{"formula": "C2CrMoTaV", "sg": "Pm, no. 6", "case": "1 + 1 superlattice", "xc": "OFR2", "remark": "doubtful: it includes the strain energy of another functional's geometry", "energy of formation [eV/atom]": -0.3}
{"formula": "ordered Mg0.5Zn1.5CoSi", "sg": "P3m1, no. 156", "xc": "PBEsol", "energy of formation [eV/atom]": -0.3}
{"formula": "NiPdSc2", "sg": "P4/mmm, no. 123", "case": "3 + 3 superlattice", "xc": "PBEsol", "energy of formation [eV/atom]": -0.7}
{"formula": "GaGeScTe", "sg": "P2/m, no. 10", "case": "1 + 1 superlattice", "xc": "WC", "remark": "doubtful: it includes the strain energy of another functional's geometry", "energy of formation [eV/atom]": -0.5}
{"formula": "Ti2Ta2Ru2Co3Ni3", "sg": "R3m", "case": "2 + 2 superlattice", "xc": "PBEsol", "energy of formation [eV/atom]": -0.3}
{"formula": "GeLaNiSn", "sg": "Cmcm, no. 63", "xc": "r2SCAN", "energy of formation [eV/atom]": -0.8}
{"formula": "Sc2AsBi", "sg": "R-3m", "xc": "LDA", "remark": "doubtful: it includes the strain energy of another functional's geometry", "energy of formation [eV/atom]": -1.1}
{"formula": "Zr3SiB", "sg": "Cmcm", "xc": "r2SCAN-L", "remark": "doubtful: it includes the strain energy of another functional's geometry", "energy of formation [eV/atom]": -0.6}
{"formula": "Ba2HgSn", "sg": "P4/mmm, no. 123", "xc": "PET-MAD-S 1.6 (machine-learned potential)", "energy of formation [eV/atom]": -0.7}
{"formula": "Ge2Nb5Ru", "sg": "P-4m2, no. 115", "xc": "HSE06", "energy of formation [eV/atom]": -0.5}
{"formula": "LaZnAlGaGe", "sg": "P4mm", "case": "1 + 1 superlattice", "xc": "LDA", "remark": "doubtful: it includes the strain energy of another functional's geometry", "energy of formation [eV/atom]": -0.5}
{"formula": "tetragonal scheelite BiVO4", "sg": "I41/a", "xc": "HSE06", "energy of formation [eV/atom]": -2.0}
{"formula": "ordered Ta0.25Nb0.75Co", "sg": "I4mm, no. 107", "xc": "r2SCAN", "energy of formation [eV/atom]": 0.1}
{"formula": "CdSc2O", "sg": "R-3m", "xc": "PBEsol", "energy of formation [eV/atom]": -1.7}
{"formula": "MnWP2", "sg": "P63/mmc", "xc": "PBEsol", "energy of formation [eV/atom]": -0.6}
{"formula": "TaNi4Zn", "sg": "F-43m", "xc": "LDA", "energy of formation [eV/atom]": -0.3}
{"formula": "Co3Ge2PtSi2Zr2", "sg": "Pmm2, no. 25", "case": "1 + 1 superlattice", "xc": "r2SCAN", "energy of formation [eV/atom]": -0.6}
{"formula": "PbMgSnSe3", "sg": "P3m1", "xc": "PET-OMat-S (machine-learned potential)", "energy of formation [eV/atom]": -0.7}
{"formula": "Cu3NiPt4", "sg": "P4/mmm, no. 123", "xc": "HSE06", "remark": "doubtful: it includes the strain energy of another functional's geometry", "energy of formation [eV/atom]": -0.2}
{"formula": "H2In2SSe", "sg": "P-1, no. 2", "case": "2 + 2 superlattice", "xc": "PET-OMAD-S+D3(BJ) (machine-learned potential)", "remark": "doubtful: it relaxed to a cell whose proportions differ from the given one's by over 8%", "energy of formation [eV/atom]": -0.3}
{"formula": "Co2CuSn", "sg": "Amm2", "xc": "r2SCAN", "remark": "doubtful: it includes the strain energy of another functional's geometry", "energy of formation [eV/atom]": 0.2}
{"formula": "AgFeY2", "sg": "P4/mmm, no. 123", "xc": "HSE06", "remark": "doubtful: it includes the strain energy of another functional's geometry", "energy of formation [eV/atom]": 0.0}
{"formula": "Pd4Si", "sg": "Cmmm, no. 65", "xc": "r2SCAN", "energy of formation [eV/atom]": -0.5}
{"formula": "ordered V2Al0.5In0.5C", "sg": "P-6m2, no. 187", "case": "1 + 1 superlattice", "xc": "r2SCAN", "energy of formation [eV/atom]": -0.5}
{"formula": "ordered Pd2AgZn0.5Hg0.5", "sg": "Pmma, no. 51", "case": "2 + 2 superlattice", "xc": "SOGGA11", "energy of formation [eV/atom]": -0.2}
{"formula": "ordered Ba0.5Sr0.5Mg2CuIn", "sg": "P4mm, no. 99", "case": "2 + 2 superlattice", "xc": "MACE-MPA-0 (machine-learned potential)", "energy of formation [eV/atom]": -0.2}
{"formula": "ordered Hf0.5Ti0.5In0.5Al0.5", "sg": "P4mm, no. 99", "xc": "RPA@r2SCAN", "energy of formation [eV/atom]": -0.3}
{"formula": "CoGe2NiZr2", "sg": "Pmc21, no. 26", "case": "1 + 1 superlattice", "xc": "MS-B86bl", "remark": "doubtful: it includes the strain energy of another functional's geometry", "energy of formation [eV/atom]": -0.8}
{"formula": "scandium niobate (ScNbO4)", "sg": "P21212, no. 18", "xc": "BLYP", "remark": "doubtful: it includes the strain energy of another functional's geometry", "energy of formation [eV/atom]": -3.2}
{"formula": "Au2Cu4Pd", "sg": "P-4m2, no. 115", "xc": "PBEsol", "energy of formation [eV/atom]": 0.0}
{"formula": "Nb2Se3", "sg": "P21/m", "xc": "PBEsol", "energy of formation [eV/atom]": -0.9}
{"formula": "AgIn4Ni", "sg": "P4/mbm, no. 127", "case": "2 + 2 superlattice", "xc": "AM05", "energy of formation [eV/atom]": 0.0}